Computed values

[r2SCAN + spin-orbit coupling] As (space group Cmce), holes (remark: The undoped crystal's own electrons and holes change the coefficient by 10 μV/K or more up to 10¹⁹ per cm³ at 300 K, up to 10¹⁹ at 600 K and up to 10²⁰ at 900 K, and the second set's often at heavier doping and lower temperature too. Those values, of which some even have their sign reversed, hang on the gap, and on giving electrons and holes the same relaxation time. r2SCAN usually makes a gap too narrow. HSE06 gives these bands a gap of 0.28 eV): (S²σ/τ)_max at T = 300 K = 12 ×10¹⁰ W/(m K² s), (S²σ/τ)_max at T = 600 K = 34 ×10¹⁰ W/(m K² s), (S²σ/τ)_max at T = 900 K = 57 ×10¹⁰ W/(m K² s)
[r2SCAN+rVV10] Al2BiAs (space group I-42d), at 600 K: phonon frequency at 50% of cumulative κ_lat (grain size 100 nm) = 49 cm-1, phonon frequency at 90% of cumulative κ_lat (grain size 100 nm) = 120 cm-1
[r2SCAN] La2 Ni1 Pt3 Si4 (space group P4̄m2): plasma frequency along the a axis = 5.0 eV, c-axis plasma frequency = 2.4 eV
[r2SCAN+U] MgMnInO4 (space group P4122), at 600 K: κ_L,a = 5.8 W/(m·K), b-direction phonon thermal conductivity k_ph = 5.8 W/(m·K), c-axis phonon thermal conductivity k_ph = 5.1 W/(m·K)